Crystal & Space group & Theory & Imaginary part of the interband dielectric function at 3 eV & Imaginary part of the interband dielectric function at 5 eV \\
\hline
LaYTeS & R3m & r2SCAN+rVV10 & 4.1 & 6.1 \\